According to PET-OMat-S (machine-learned potential), SrMgAuSiGe in C2221 has a Voigt–Reuss–Hill shear modulus of 39.31 GPa, a Young's modulus E in the Hill approximation of 97.59 GPa, an ω_max(Γ) of the simulation cell of 333.1 cm-1, a SrMgAuSi2–SrMgAuGe2 mixing energy (I-4m2 endmembers as reference) of -1.339 meV/atom, a Poisson's ratio (Hill) of 0.241 and a longitudinal wave velocity of the polycrystalline aggregate of 4.268 km/s.
At the PBEsol level, Sc2S in P6_3/mmc (same cell size and shape as Sc2Se) shows a phonon-limited basal-plane resistivity at 300 K of 83.59 μΩ·cm, a phonon resistivity ρ_ph parallel to c at T = 300 K of 69.05 μΩ·cm, a total EPC strength λ of 0.533 and an electron MFP at 300 K of 1.799 nm.
At the r2SCAN level, Cu2CdGeTe4 in I-42m (+1.6% uniaxial strain along [001], other dimensions held) shows a mean nearest-neighbour distance of 2.627 Å, a min. Cu–1NN distance of 2.586 Å and a maximum distance from Cu to its first-shell neighbors of 2.586 Å.
According to PBEsol, Ta2W3Mo2 in R-3m has a room-temperature resistivity of 5 μΩ·cm.
According to r2SCAN, In4P2AsSb in P-4m2 has a lattice parameter a of 4.328 Å, a c lattice constant of 12.22 Å, a density of 5.207 g/cm³ and a mean nearest-neighbour distance of 2.621 Å.
At the DD-r2SCANH level, periclase (MgO) (+1.2% equibiaxial strain in (110)) shows a calculated lowest direct bandgap of 8.202 eV. As measured, unstrained MgO (Fm-3m) has a band gap of 7.8 eV (direct).
According to HSE06+D3(BJ), 4H-SnS2 (-1% equibiaxial strain in (0001)) has a calculated lowest direct bandgap of 2.425 eV. As measured, unstrained SnS2 (CdI2 type, P-3m1) has a smallest direct gap of 2.88 eV (single crystal, forbidden direct transitions, optical absorption).
At the LDA level, SnInAsSe in P3m1 shows a calculated VBM–CBM gap of 0.2 eV.
According to r2SCAN, Li2TlAlSe2S2 in C2 (remark: without LO-TO splitting) has a highest optical phonon frequency at Γ of 448 cm-1.
According to LDA, Sr4Mg2Sb3As in Cm (remark: doubtful: it includes the strain energy of another functional's geometry) has an enthalpy of formation of -1.0 eV per atom.
According to r2SCAN, LiAgSe in F-43m (same cell size and shape as LiAgTe) (remark: doubtful: the gap is so narrow that the bands may be crossed or inverted) has a calculated lowest direct bandgap of 0.130 eV.
At the r2SCAN level, RbAsS2 in Cc (+1% equibiaxial strain in (010)) shows an elastic strain energy of 0.783 meV/atom and an average in-plane stress (σ_xx + σ_yy)/2 (tensile > 0) of 0.380 GPa.
According to r2SCAN, Na2NiSnTe4 in I-4 has a volume of 31 Å³/atom.
According to r2SCAN+rVV10, MoTeS4 in P2/m (+2% equibiaxial strain in (100)) has a DOS near E_F (about ±0.2 eV) of 0.176 states/eV per atom, a spin polarization near the Fermi level of 99.87 %, a largest atomic spin magnetic moment of 1.766 μ_B, an elastic strain energy of 9.014 meV/atom and an average in-plane stress (σ_xx + σ_yy)/2 (tensile > 0) of 3.115 GPa.
According to WC, YTiInAl in P4mm (remark: not the ground state) has a magnetic moment per atom of 0.2 μB per atom.
According to HISS, Sc2AuIn in P4/mmm (at 2 GPa) has a volume of 21 Å³/atom.